Computed values

We ran PBE on IrRuNi2Cu4Al8 in Immm and found that its energy of formation is -0.49 eV per atom.
When CoCuAl3 in P3m1 is calculated with optB86b-vdW (remark: doubtful: it includes the strain energy of another functional's geometry), the energy of formation is -0.41 eV per atom.